- Im-3m Fe(100) on Fm-3m K2Te(111), fit 2: r2SCAN+rVV10 minimum distance across the interface d_min 2.99 Å, interfacial dipole 2.61 eV